Calculated properties

DFT (PBEsol) gives CaPdF₆ (No. 225) (remark: doubtful) a hole effective mass (harmonic mean over directions) of 4.413 mₑ.
DFT (PBEsol) predicts that Pb₅SnTe₆ (No. 12) (+0.75% isotropic strain within the (100) plane) (remark: without LO-TO splitting) has a highest Γ-point phonon frequency of 106 cm-1.
DD-r2SCANH gives SrH2GeO2BrCl (Cm) a calculated smallest valence-to-conduction band gap at the same k-point of 5.094 eV.
r2SCAN meta-GGA predicts that SnB₂O₃H₂ (No. 157) has a hole effective mass (harmonic mean over directions) of 0.525 mₑ.
r2SCAN meta-GGA gives HfAu₂Cu (No. 123) (in the unit cell of TaAu₂Cu) an avg. NN distance rNN of 2.719 Å and a mean distance d_avg of the 12 nearest atoms from the Hf site of 2.915 Å.
WC predicts that Nb₃Pd (No. 65) has a calculated Eg of 0.00 eV.
OFR2 predicts that Mg₅ZnTeS₂Se₃ (No. 1) has an electron effective mass of 0.22 mₑ.
r2SCAN+SOC predicts that Ta₃Cr (No. 123) (+2% isotropic strain within the (100) plane) has a volume of 16.7 Å3/atom.